| crystal | space group | case | method | remark | activation barrier for 3D migration neglecting zero-point vibrational energy [eV] | 3D diffusion barrier with r2SCAN zero-point correction [eV] |
|---|---|---|---|---|---|---|
| wolfram | Pm-3n, cubic | interstitial carbon (Cᵢ) diffusion | r²SCAN+rVV10 on rescaled r²SCAN geometries | the same calculation in r2SCAN missed its lab check on diffusivities | 0.82 | 0.79 |
| tungsten hemicarbide | P-31m, trigonal | interstitial chlorine (Clᵢ) diffusion | RPBE on rescaled r²SCAN geometries | not checked against measurements; the barrier for three-dimensional diffusion is at rougher settings; reaching this path from the most stable site may cost more | 2.12 | 2.11 |
| molybdenum hemicarbide | Pbcn, orthorhombic | interstitial chlorine (Clᵢ) diffusion | RPBE on rescaled r²SCAN geometries | not checked against measurements; the lowest interstitial has a host atom off its site, which may take a high barrier to reach; in the undisturbed crystal it would dissolve less, bind to vacancies more strongly and perhaps move faster; the small cell strains the saddle, raising its energy; reaching this path from the most stable site may cost more | 2.21 | 2.21 |
| tantalum(III) nitride | P-6m2, hexagonal | interstitial sulfur (Sᵢ) diffusion, at the energy minimum S displaces one N atom and sits on its lattice site | PBEsol on rescaled r²SCAN geometries | not checked against measurements; the small cell strains the interstitial, raising its energy; the small cell strains the saddle, raising its energy; a lower path may have been missed | 6.07 | 6.07 |